First-principles data

bare α-Al2O3(0001), Ga atom (bonded to 3 C, and to O of the surface) of intact adsorbed GaMe3, coverage 0.73 per nm²
functional: r²SCAN on r²SCAN+rVV10 geometries
remark: at best metastable, as a reacted form is lower
ground-state QTAIM charge of Ga: 1.43 e
atoms-in-molecules (AIM) charge on Ga with the core vacancy present and its charge counted: 1.70 e
increase in the adsorbate's Bader electron population with the core hole (an overestimate of the charge transfer): 0.21

gaseous TaCl5(AsH3), name: (arsine)pentachlorotantalum
functional: PBE0-D3(BJ)//ωB97X-D3(BJ)
remark: not checked against measurements; DFT may falsely share the charge between the ion's pieces
adiabatic ionization energy (AIE) with the cation as a loose complex of fragments: 9.16 eV

gaseous c-C4F8O, name: octafluorotetrahydrofuran
functional: binary-encounter-Bethe (BEB) theory on Hartree-Fock orbitals with an ωB97M-V threshold
remark: not checked against measurements; its ionization threshold is unsure
total cross section for ionization by electron impact at 15 eV: 0.103 Å²
total cross section for ionization by electron impact at 20 eV: 0.636 Å²
total cross section for ionization by electron impact at 30 eV: 4.09 Å²
total cross section for ionization by electron impact at 50 eV: 9.06 Å²
total cross section for ionization by electron impact at 70 eV: 11.5 Å²
total cross section for ionization by electron impact at 100 eV: 12.9 Å²

In-Ga-Zn oxide (amorphous, 2:2:1 metal atomic ratio), Ga atom (bonded to 4 O; 2.29 Å from the defect) at interstitial H (charge +1; as a hydroxyl; nearest metals Ga at 2.3 Å, Ga at 2.3 Å, Zn at 2.4 Å, Zn at 2.5 Å and In at 2.6 Å)
functional: DFT-r2SCAN
remark: such values missed their lab check; a learned potential made the glass; includes a lasting rearrangement of the glass
⁷¹Ga quadrupolar coupling constant C_Q: 24.6 MHz
electric field gradient asymmetry parameter: 0.45

GaN(101̄0) fully covered with Ga-NH₂ and N-H groups (one NH₂ per top Ga, one H per top N), Si atom (in C3H9Si; bonded to 3 C, and to N of the surface) of the adsorbed product of the step N-H* + SiMe3(NMe2) → N-SiMe3* + HNMe2, coverage 1.01 per nm²
functional: r²SCAN+rVV10
remark: the product may have lower forms
shortest Si–C bond: 1.87 Å
length of the longest silicon–carbon bond: 1.89 Å
adsorbate–surface Si–N bond length: 1.74 Å
height above the topmost non-hydrogen atom of the adsorbate-free surface: 1.6 Å

amorphous InGaZnO4, O atom (neighbours Zn at 1.95 Å (which has 5 O), In at 2.10 Å (6 O), In at 2.10 Å (5 O); H at 2.25 Å; 2.25 Å from the defect) at an O vacancy holding one H (charge -1; as H on metal; the missing O was bonded to 3 In and 1 Zn; nearest metals Zn at 1.6 Å, In at 1.9 Å, In at 2.4 Å, In at 2.4 Å and Ga at 3.5 Å)
functional: HSE06 ΔSCF on r²SCAN geometries
remark: not checked against measurements; a learned potential made the glass; metals trap two of the electrons, and in HSE06 such forms are almost never as stable as charge +1; without the cell's charged background, about 0.2 eV higher per unit of positive charge
core-electron binding energy shift ΔCEBE of O 1s from the O mean in the defect-free film: -0.95 eV

clean, 2×1-reconstructed (001) face of silicon, band of the Ge-H stretch of GeH bonded to Ge and two Si (one mode per cell) at the reacting site after the step PH3(g) → PH2* + H* (at the two atoms of one dimer (bare Ge and bare Ge)), 2.4 nm² cell
functional: rev-vdW-DF2
remark: the product may have lower forms
ν̃_harm: 1985 cm^-1

wurtzite cadmium sulphide (No. 186), Ti interstitial
functional: r²SCAN+rVV10 with HSE06 band edges
remark: a lower state may be missing; an unsure finite-size correction; such peaks were too low in GaN
E_em (radiative e⁻ capture, initial charge +3): 1.03 eV

AlMe2Cl adsorbed on bare Ge(111), with adatoms and rest atoms (2×2), coverage 0.60 per nm², intact
functional: r²SCAN+rVV10
remark: this method missed its lab check
E_ads (vs. ½ [AlMe2Cl]2): -0.42 eV

free pair of neutral chlorine and platinum atoms, lowest electronic state found, relative to the separate atoms
functional: scalar-relativistic ωB97M-V
remark: not checked against measurements
interaction energy at a separation of 0.7 Å: 602.8 eV
interaction energy at a separation of 0.8 Å: 361.3 eV
interaction energy at a separation of 0.9 Å: 218.1 eV

hexagonal wurtzite AlN with a cation-site Ca fraction of 2.08% and an anion-site O fraction of 2.08%, stress-free, one quasi-random Al47CaN47O cell
functional: DFT-HSE06
remark: the same calculation in r2SCAN+rVV10 missed its lab check
ε_∞ perpendicular to c: 4.13
high-frequency dielectric constant parallel to the c axis: 4.30

initially bare MgO(100), after replacing 0.7 O per nm² by 2 F each, removal of one surface atom as MgF2(g), 1.41 nm² cell
functional: rev-vdW-DF2//r²SCAN+rVV10
remark: not checked against measurements; an upper bound
ΔE_removal at the most favorable site found, with any ligands drawn from the surface: 6.19 eV

polar o-HfO₂ with 3.12% of the cations replaced by Ca and 1.56% of the O sites left vacant as compensation, (001) film at -3% biaxial strain, one quasi-random Hf31CaO63 cell, uniform polarization reversal with the polar and spacer layers swapping roles
functional: DFT (LDA)
remark: not checked against measurements
energy barrier to polarisation reversal, ΔE_b: 74.3 meV per formula unit
total energy change on polarization reversal with the dopant configuration frozen: 28.0 meV per formula unit
switched charge density along c divided by two (P_s): 59.9 μC/cm2

bare RuAl(110), Si atom (in ClSi; bonded to Cl, and to 2 Ru of the surface) of reacted SiH2Cl2 (split into ClSi (on Ru), 2 × H (on Ru) and Cl (on Al and Ru)), coverage 1.00 per nm²
functional: r²SCAN on r²SCAN+rVV10 geometries
remark: other products may be lower
ground-state QTAIM charge of Si: 1.20 e
atoms-in-molecules (AIM) charge on Si with the core vacancy present and its charge counted: 0.23 e
increase in the adsorbate's Bader electron population with the core hole (an overestimate of the charge transfer): 1.74

an isolated pair of neutral Mn and Ga atoms, lowest electronic state found, relative to the separate atoms
functional: scalar-relativistic LDA
remark: not checked against measurements
interaction energy at a separation of 2 Å: -0.947 eV
interaction energy at a separation of 2.2 Å: -1.468 eV

hydroxylated α-quartz SiO₂(0001) with 9.7 geminal silanols per nm², etch step (*O)SiF3 + CF2(g) → SiF3-CF2-*O (CF2 inserting into the Si-O back bond; once the site has reacted with 1 HF), 1.44 nm² cell
functional: r²SCAN+rVV10
bond length of the newly formed Si–C bond in the product state: 1.91 Å
bond length of the newly formed O–C bond in the product state: 1.33 Å

beta-Sr₂GeN₂, r2SCAN structure, axes a < b < c
functional: r²SCAN + Boltzmann transport with a constant mean free path
remark: not checked against measurements; its Fermi surface is small, so slight doping could change this greatly
three-axis-averaged transverse orbital Δρ/ρ(0) at Bℓ = 100 T nm (ℓ the mean free path): 11 %
three-axis-averaged transverse orbital Δρ/ρ(0) at Bℓ = 1000 T nm (ℓ the mean free path): 220 %
longitudinal orbital MR ratio [ρ(B) − ρ(0)]/ρ(0) at Bℓ = 100 T nm, three-axis mean: 6.0 %
longitudinal orbital MR ratio [ρ(B) − ρ(0)]/ρ(0) at Bℓ = 1000 T nm, three-axis mean: 41 %

(110) face of rutile TiO₂ without adsorbates, ligand transfer O* + SO2Cl2 → O-SO2Cl* + Cl*, which hands Cl to a top Ti atom (originally bonded to 5 O), 1.15 nm² cell
functional: rev-vdW-DF2//r²SCAN+rVV10
remark: not checked against measurements; a higher saddle may lie on the way; sensitive to the slab's thickness; the barrier may be largely the molecule's release from another site
barrier height measured from the adsorbed state: 1.56 eV
ΔE_TS (relative to the separated reactants): 0.78 eV
transition-state energy relative to the final state, E_TS − E_FS: 2.75 eV
overall activation energy, taken as the largest climb from any state to a later one: 1.56 eV

W at the Ir/TiN coincidence phase boundary with (111) planes facing each other and Ti-terminated TiN, substituting on the most open Ir site, one solute atom per 1.02 nm², matched at 16:13 surface cells, rotated by 13.9°, TiN strained by 0.8% and 0.8%
functional: DFT-r2SCAN
remark: not checked against measurements; an idealized interface, with no sites tried inside the TiN
ΔE_seg (bulk Ir substitutional reference, negative = exothermic segregation): 1.34 eV

gas-phase reaction Si(NMe2)4 + HF → SiF(NMe2)3 + HNMe2
functional: PBE0-D3(BJ)
modulus of the imaginary harmonic frequency of the transition structure: 224 cm^-1
breaking F-H bond length in the transition state: 1.402 Å
breaking Si-N bond length in the transition state: 1.915 Å
TS N-H bond distance (bond being made): 1.080 Å
TS Si-F bond distance (bond being made): 2.260 Å

tetragonal P42/nmc Hf₀.₅Zr₀.₅O₂ with Ce substituting 12.5% of the cations, clamped to the polar phase's (001) plane at -2% biaxial strain, in its own lowest orientation, one quasi-random Hf14Zr14Ce4O64 cell
functional: HSE06 on r²SCAN+rVV10 geometries
remark: not checked against measurements
calculated electronic band gap (counting any defect levels): 4.06 eV

bilayer of PtSSe (S-Pt-Se from the bottom) on H-MoTe2 in AbA BcA stacking, sites lettered from the bottom, anions in capitals, strained to a common lattice
functional: DFT (LDA)
remark: not checked against measurements
d_int (distance between the layers' facing atomic planes): 2.782 Å
dipole potential step (upper vacuum relative to lower vacuum): 75.8 mV
interlayer C-mode frequency (rigid-layer approximation): 25.0 cm^-1
rigid-layer breathing mode frequency: 31.4 cm^-1

Cu occupying Ru sites at the coincidence-lattice interface of RuAl(110) against Ti-terminated TiN(111), one solute atom per 1.64 nm², matched at 13:21 surface cells, rotated by 11.3°, TiN strained by 1.7% and -1.2%
functional: RPBE
remark: not checked against measurements; an idealized interface, with no sites tried inside the TiN
segregation energy at the most stable site, relative to a substitutional site in bulk RuAl (negative = favorable segregation): 0.01 eV

pristine NiSi(010) in the Pnma setting with b as the smallest lattice parameter, Al atom (in AlCl2; bonded to 2 Cl, and to 2 Si of the surface) of reacted AlMeCl2 (split into AlCl2 (on Ni and Si) and CH3 (on Si)), coverage 0.89 per nm²
functional: r²SCAN+rVV10
remark: the thin slab distorts; the surface is metastable, as it has a lower form; other products may be lower
shortest Al–Cl bond: 2.11 Å
length of the longest aluminum–chlorine bond: 2.23 Å
distance from Al to the nearest surface Si atom: 2.45 Å
largest Al(adsorbate)–Si(surface) bond distance: 2.53 Å
height above the topmost non-hydrogen atom of the adsorbate-free surface: 1.8 Å